formula, theory, remark, thermochemical threshold energy at 0 K [eV]
dissociative electron capture by gaseous Mg(OAc)2 to form the Mg(OAc)⁻ anion and neutral OAc, B2GP-PLYP-D3(BJ)//ωB97X-D3(BJ), not checked against measurements, 4.68
the gas-phase dissociative ionization e⁻ + OsO4 → OsO3⁺ + O + 2 e⁻, CCSD(T)//ωB97X-D3(BJ), not checked against measurements; some of this molecule's thresholds have a large triples correction, 15.55
dissociative electron capture by gaseous Si(CF3)2 to form the Si(CF3)⁻ anion and neutral CF3, CCSD(T)//ωB97X-D3(BJ), not checked against measurements, 1.08
gas-phase dissociative ionization e⁻ + Zn(NMe2)2 → Zn(NMe2)⁺ + NMe2 + 2 e⁻, PBE0-D3(BJ)//ωB97X-D3(BJ), not checked against measurements, 9.95